First-principles data

tetragonal (P42/nmc) ZrO2 with N on 3.12% of the anion sites and H on 3.12% of the anion sites (Zr32O60N2H2 supercell, cell shape and volume relaxed to zero stress) was studied in r²SCAN (remark: not checked against measurements), where its ε_∞ (mean) equals 5.25. wurtzite Ga0.75Sc0.25N with Y on 2.08% of the cation sites (stress-free, one quasi-random Ga35Sc12YN48 cell) was studied in r2SCAN+rVV10, where its mass density equals 5.341 g/cm^3, its effective frequency of polar phonons polarised perpendicular to c equals 538 1/cm and its effective polar phonon frequency along the c axis equals 472 1/cm.